r2SCAN run on Ba3La2O6 (01-13) surface [P-3m1, #164] finished: surface energy = 0.52 J/m²
r2SCAN+rVV10 run on Rb2Zn3F8 [C2/m], (110) surface finished: surface energy = 0.38 J/m²
r2SCAN run on LaPt3Al2 (10-11) surface [P6/mmm, #191] finished: surface energy = 1.52 J/m²
r2SCAN run on Fe4CoAl2 (0001) surface [R-3m, #166] finished: surface energy = 2.17 J/m²
r2SCAN run on LiAg7Ga8O16 [P1], (100) surface finished: surface energy = 1.02 J/m²
r2SCAN run on CuAl5Se8 [F-43m], (210) surface finished: surface energy = 0.47 J/m²
PBEsol run on Mo5C2 (001) surface [C2/c, #15] finished: surface energy = 2.92 J/m²
r2SCAN+rVV10 run on HfRhCu2 (110) surface [I4/mmm, #139] finished: surface energy = 2.46 J/m²
r2SCAN run on HgSc16Ge7Se32 (111) surface [P-43m, #215] finished: surface energy = 0.49 J/m²
r2SCAN run on Ta3Ru4Cu (001) surface [Pmmm, #47] finished: surface energy = 2.45 J/m²
r2SCAN+rVV10 run on Sr3IrO6 (11-1) surface [P2_1/c, #14] finished: surface energy = 1.26 J/m²
r2SCAN run on ordered Sc0.125Ga0.875N (001) surface [Cm, #8] finished: surface energy = 1.71 J/m²
PBEsol run on TiZn2Ge (111) surface [P4/mmm, #123] finished: surface energy = 1.20 J/m²
r2SCAN run on AgZr15O32 (1-11) surface [P1, #1] (remark: may be polar) finished: surface energy = 1.16 J/m²
r2SCAN run on CaZn11 (301) surface [I4_1/amd, #141] finished: surface energy = 1.18 J/m²
r2SCAN run on PdHg (110) surface [P2_13, #198] finished: surface energy = 0.92 J/m²